First-principles data

Compound, Space group, Case, Functional, Strain along the (0001) plane normal [%]
HgMg2SeTe2, P3m1, +2.4% biaxial strain in the (0001) plane, PBEsol, -2.034
ordered Mg₀.₅Zn₀.₅GeO₃, R3, +4.5% (0001) biaxial strain, PBEsol, -2.740
ordered InSe₀.₅S₀.₅, R3m, +0.75% (0001) biaxial strain, PBE+D3(BJ), -0.631
ordered Mg₀.₅Cd₀.₅Sn₀.₅Ge₀.₅O₃, R3, +3% (0001) biaxial strain, r²SCAN, -2.344
Hf₂ZrS₅Te, P3m1, +1.6% (0001) biaxial strain, PBE+D3(BJ), -0.752
Ti2S3Se, P3m1, -0.75% biaxial strain in the (0001) plane, rev-vdW-DF2, 0.486
AgInBr₂, P3̄m1, +4.5% (0001) biaxial strain, PBE, -4.944
PdNiAgIn2, P3m1, +0.75% biaxial strain in the (0001) plane, PBEsol, -0.497
IrAl₅Cu, P6̄m2, +3% (0001) biaxial strain, PBE, -2.913
ordered MgS₀.₅Te₀.₅, P3m1, -1% (0001) biaxial strain, PBEsol, 1.069
Nd₂O₂Se, P3̄m1, +1% (0001) biaxial strain, PBE, -0.754
TiHf₃C₃N, R3m, +1% (0001) biaxial strain, PBE, -0.487
Hg2SSe, P3m1, -1.5% biaxial strain in the (0001) plane, PBE, 1.258
CdGeO₃, R3̄c, +2% (0001) biaxial strain, PBEsol, -1.329
ordered Na₀.₅Li₀.₅Ta₀.₅Nb₀.₅O₃, R3, +1.5% (0001) biaxial strain, PBEsol, -0.791
ordered Mg₀.₅Zn₀.₅O, R3m, -1.2% (0001) biaxial strain, r²SCAN, 0.875